Simulation summary

antipolar Pbca phase of Hf₀.₅Zr₀.₅O₂ with Y substituted on 6.25% of the cation sites and 1.56% of the O sites vacant for charge compensation, -1% biaxial strain relative to the polar phase's (111) plane, lowest-energy orientation for this phase, one Hf₁₅Zr₁₅Y₂O₆₃ SQS cell | r²SCAN+rVV10 | effective coordination number of Y: 6.4 | mean bond length of Y: 2.246 Å | effective coordination number of Hf: 6.8 | mean bond length of Hf: 2.127 Å | effective coordination number of Zr: 6.7 | mean bond length of Zr: 2.139 Å
amorphous InGaZnO4 of low density (5.24 g/cm³), O atom (bonded to 1 In, 1 Ga and 1 Zn; 3.00 Å from the defect) at an O vacancy (charge +2; the missing O was bonded to 2 Ga and 2 Zn; nearest metals Zn at 1.8 Å, Zn at 2.5 Å, Ga at 2.5 Å, Ga at 2.6 Å and Zn at 3.5 Å) | LAK on r²SCAN geometries (remark: such values missed their lab check; a learned potential made the glass; includes a lasting rearrangement of the glass) | quadrupole coupling C_Q of ¹⁷O: 2.93 MHz
indium vacancy near the a-Al₂O₃/a-In₃GaZn₂O₈ interface, 2.3 Å from interface 1 on the amorphous In₃GaZn₂O₈ side | HISS (remark: one site in one model; the defect moves or rebonds away from this site; includes a wider rearrangement of the stack; the same calculation in HSE06 missed its lab check) | transition level above valence band of amorphous In3GaZn2O8 (+2/+1): 1.29 eV
amorphous-phase Ga₂O₃, Ga atom (bonded to 4 O; 3.89 Å from the defect) at an O vacancy holding one H (charge -1; as H on metal; the missing O was bonded to 3 Ga; nearest metals Ga at 1.7 Å, Ga at 1.8 Å, Ga at 2.5 Å, Ga at 3.0 Å and Ga at 3.7 Å) | HSE06 on r²SCAN geometries (remark: such values missed their lab check; a learned potential made the glass; metals trap two of the electrons, and in HSE06 such forms are almost never as stable as charge +1) | quadrupole coupling C_Q of ⁷¹Ga: -21.7 MHz
Cl loss from SiCl₃N(C(CH₃)(NCH₃))(CH₃)* to give SiCl₂N(C(CH₃)(NCH₃))(CH₃)* + Cl* on the Ni-terminated (100) facet of δ-Ni₂Si (axis order b < a < c) | RPBE//rev-vdW-DF2 (remark: DFT didn't follow the whole path) | energy of the transition state relative to the gas-phase reactant: 0.92 eV
α-cristobalite SiO₂(101) surface with 4.9 single silanol groups per nm², surface O atom (bonded to H and Si, and to Hf of the adsorbate; level with the adsorbate-free surface's top heavy atom) beside the adsorbed product of the step O-H* + Hf(NEt2)4 → O-Hf(NEt2)3* + HNEt2, at a coverage of 0.61/nm² | HSE06 ΔSCF on r²SCAN+rVV10 geometries (remark: its lab check passed, but had no case like this; the product may have lower forms) | core-level O 1s binding energy (from the vacuum level of the adsorbate-free surface, calibrated to one measured line): 538.75 eV | core-level O 1s binding-energy shift (relative to the substrate's own line): 0.80 eV
amorphous Si₂₈B₂₄N₅₄C₈H₁₀ cell representing SiBCN with 8 at.% H, reaction B-C + H2 → B-H + H-C of one molecule with one B-C bond, at one 1.55 Å bond taken as typical, where the attacked boron bonds to 2 N and 1 C and the departing carbon to 2 B and 2 Si, making angles of 99°, 111° and 118° with the bond | r²SCAN on r²SCAN+rVV10 geometries (remark: the same calculation in r2SCAN+rVV10 missed its lab check on reaction energies; the glass is a bond-switching model; this glass's gap and easiest reactions may be those of defects) | reaction energy (from the free gas and the empty glass, negative if favourable): 1.21 eV
(Ca, Ta)-codoped w-GaN with Ca on 33.3% and Ta on 16.7% of cation sites, no applied stress, one SQS realization with cell contents Ga₂₄Ca₁₆Ta₈N₄₈, uniformly poled (one domain) | r²SCAN+rVV10 (remark: not checked against measurements) | elastic constant C11: 138 GPa | elastic constant C12: 71 GPa | elastic constant C13: 61 GPa | elastic constant C33: 92 GPa | elastic constant C44: 44 GPa